DFT results

Q: What does r2SCAN give for a Σ13(134) grain boundary in Cu with O for its roomy atom and its tight atom taken out?
A: The GB segregation energy E_seg per defect is -0.828 eV, the grain boundary energy (GBE) is 0.723 J/m2, the excess volume is 0.737 Å and the area-specific resistance is 0.759 fΩ m².

Task: estimate the r2SCAN (our DFT code, unrelaxed) result for interstitial Sb in the amorphous film of an a-Ti0.50Si0.50/Si contact (site 2, 3 Ti and 6 Si neighbors, sample 1).
Answer: energy of segregation from the bulk 5.35 eV and electron SBH shift 0.051 eV

Q: What does kinetic Monte Carlo on r2SCAN (VASP) give for the oxygen adlayer formed by exposing Pt(111) to 1 langmuirs of O2 at 250 K?
A: The oxygen coverage is 0.03 ML.

Task: estimate the LDA (VASP, on a learned potential's structure, relaxed ang: 5) result for a Σ5(210) grain boundary in Mo with vacancies at both the loose and tight sites.
Answer: GB segregation energy E_seg per defect -2.88 eV and grain boundary energy (GBE) 2.129 J/m2

Q: What does r2SCAN (CP2K, on a learned potential's structure, f shell: True, mesh ang: 28, transmission mesh ang: 130) give for a (10-13) grain boundary in Ru with C at interstitial sites 1 and 3?
A: The area-specific resistance is 0.622 fΩ m².

Task: estimate the LDA (SIESTA, on a learned potential's structure, single-ζ) result for a Σ9(114) grain boundary in Mo with S in hole 1 and C in hole 3 and O for its tight atom.
Answer: area-specific resistance 1.756 fΩ m²

Q: What does HSE06 give for S hopping along Si³⁺-O-Si⁴⁺ at a Si(110)/SiO2 interface, model D (across 28: Si-O-Si 158°)?
A: The E_m is 0.88 eV.